Calculated properties

With WC, we obtain for tetragonal Ga₂MgGe (space group P4/mmm) a DOS within ~0.2 eV of EF of 0.418 states/eV per atom.
With r2SCAN meta-GGA, we obtain for trigonal Be₃HgS₂Te₂ (space group P3m1) a DOS within ~0.2 eV of EF of 0.194 states/eV per atom.
Calculations on WRuCoPt (space group Pmmm) with WC yield a DOS within ~0.2 eV of EF of 0.748 states/eV per atom, a mean carrier speed at the Fermi energy of 3.237 10⁵ m/s, a degree of spin polarisation around EF of 11.61 % and a maximum local spin moment of 0.498 Bohr magnetons.
With LAK, we obtain for rhombohedral TaAs (space group R3m) a DOS within ~0.2 eV of EF of 0.436 states/eV per atom and a mean carrier speed at the Fermi energy of 3.163 10⁵ m/s.
Calculations on orthorhombic Co₂C (space group Pnnm) with r2SCAN+rVV10 yield a DOS within ~0.2 eV of EF of 0.876 states/eV per atom.
Calculations on hexagonal BiTiSe₂ (space group P6̄m2) with LDA (VWN) (remark: doubtful) yield a DOS within ~0.2 eV of EF of 0.787 states/eV per atom.
With r2SCAN+SOC, we obtain for rhombohedral InLu₂Se (space group R3̄m) a DOS within ~0.2 eV of EF of 0.415 states/eV per atom and a mean carrier speed at the Fermi energy of 5.516 10⁵ m/s.
With optB86b-vdW, we obtain for tetragonal Cu₂AgI₄ (space group P4̄2m) (under biaxial strain of +2.4% in the (001) plane) (remark: doubtful: the average over energy may be far from the value at the Fermi level itself, and can even change the other way) a DOS within ~0.2 eV of EF of 0.803 states/eV per atom.